Simulation summary

La₄Sc(101) surface (I4/mmm, tetragonal), slab thickness = 10.7 Å / LDA / work function: 3.08 eV
PtNi₂Si₄(112̄0) surface (R3̄m, rhombohedral), slab thickness = 3.7 Å / r²SCAN / work function: 5.10 eV
Y2ZrZn3 (P-3m1), (10-10) surface, 12.6 Å film / MGGAC / work function: 3.18 eV
SrPt2Ge (P63/mmc), (11-20) surface, 10.8 Å film / v2-sregTM / work function: 3.84 eV
Co₃Si₂(0001) surface (P3̄m1, trigonal), slab thickness = 9.3 Å / HSE / work function: 4.57 eV
Ta₇V₆(101̄1) surface (R3̄m, rhombohedral), slab thickness = 8.6 Å / r2SCAN+rVV10 / work function: 4.18 eV
YHfN₂(112̄0) surface (R3̄m, rhombohedral), slab thickness = 4.9 Å / GGA-PBEsol / work function: 2.94 eV
Ti₄CoAl₃(010) surface (Cm, monoclinic), slab thickness = 6.0 Å / r2SCAN+rVV10 (remark: doubtful: the cells may differ in a second way, such as a distortion that only some of them made, so their differences needn't come from the stated change) / work function: 3.98 eV
NbPt, (100)-oriented film, thickness ≈ 9 Å, Ta substituted for the outermost Nb / optB88-vdW / work function: 5.10 eV
CaCu₂Al(112̄0) surface (R3m, rhombohedral), slab thickness = 10.4 Å / GGA-PBEsol / work function: 3.86 eV
Sc₆GeS₅(010) surface (C2/m, monoclinic), slab thickness = 5.5 Å / HSE12s / work function: 2.63 eV
TiNb₄Mo₅(110) surface (P4/mmm, tetragonal), slab thickness = 9.0 Å / r²SCAN / work function: 4.50 eV
NbNiAs(001) surface (Pnma, orthorhombic), slab thickness = 14.4 Å / HSE / work function: 4.04 eV
NbW₂Mo(110) surface (F4̄3m, cubic), slab thickness = 4.5 Å / WC / work function: 4.21 eV
TaNbW₄(112̄0) surface (P3̄m1, trigonal), slab thickness = 6.8 Å / optPBE-vdW / work function: 4.84 eV
NiTe(100) surface (I4/m, tetragonal), slab thickness = 13.6 Å / r²SCAN / work function: 4.58 eV
Ca₃Ag₂(101) surface (P4/mbm, tetragonal), slab thickness = 11.4 Å / GGA-PBEsol / work function: 2.97 eV
LaAu₂, (110)-oriented film, slab thickness of about 8 Å / GGA-PBEsol / work function: 3.48 eV
Pd₁₃Sn₂(001) surface (P1̄, triclinic), slab thickness = 15.4 Å / r²SCAN / work function: 4.69 eV
Sc4CoPd2Zn (R-3m), (10-10) surface, 5.3 Å film / GGA-PBEsol / work function: 3.41 eV
Ir₂CoAl(112̄0) surface (P3m1, trigonal), slab thickness = 5.4 Å / LDA / work function: 4.66 eV
MnPtCuAl, (110)-oriented film, thickness ≈ 11 Å, Ga substituted for the outermost Al / r²SCAN / work function: 4.58 eV
SbVS₄ (P2/m, monoclinic), nanosheet, 1 monolayer / r2SCAN+rVV10 / work function: 5.78 eV
Ti₅Ru₆Al(001) surface (Immm, orthorhombic), slab thickness = 6.4 Å / HSE / work function: 4.72 eV